Calculated properties

Q: What does PBEsol+DMFT give for FeSi-type RuSi [P213, #198]?
A: The largest lasting moment of a d shell in the paramagnet is 0.063 μB and the largest instantaneous moment of a d shell is 1.419 μB.

Q: What does MACE-MPA-0 (machine-learned potential) give for Pb2Sb2O4BrCl [Amm2, #38]?
A: The shear modulus (Hill average) is 20.26 GPa, the Young's modulus (Hill average) is 53.50 GPa, the highest zone-centre vibration of the computed cell is 542.6 cm⁻¹, the energy of mixing from PbSbO2Br and PbSbO2Cl in the Cmcm structure is 0.905 meV/atom, the Poisson's ratio (Hill average) is 0.320 and the longitudinal speed of sound in a polycrystal is 3.359 km/s.

Q: What does hybrid DFT (HSE06) give for CaMg3Sb2N6 [P1, #1]?
A: The calculated band gap is 2.68 eV.

Task: estimate the DFT (LDA) result for RuRh5 [Cmmm, #65] (remark: doubtful: it includes the strain energy of another functional's geometry).
Answer: energy of formation 0.02 eV/atom

Q: What does TASK give for Cd2SSe [P-4m2]?
A: The calculated smallest direct gap is 2.218 eV.

Task: estimate the DFT (LDA) result for V [Im-3m] (+1.5% uniaxial strain along [111], other dimensions held).
Answer: resistivity times mean free path, ρλ (in the basal plane) 3.460 10⁻¹⁶ Ω m² and resistivity times mean free path, ρλ (along c) 3.403 10⁻¹⁶ Ω m²

Task: estimate the DFT (PBEsol) result for Ti2NbSi2 [P4/mbm] (+1.5% uniaxial strain along [110]).
Answer: density of states within about 0.2 eV of the Fermi level 0.464 states/eV per atom, energy relative to the unstrained cell 2.966 meV/atom and uniaxial stress, positive in tension 4.108 GPa

Task: estimate the DFT (LDA) result for VMoSi2C4 [P3m1, #156] (with the lattice vectors of WMoSi2C4).
Answer: density of states within about 0.2 eV of the Fermi level 0.391 states/eV per atom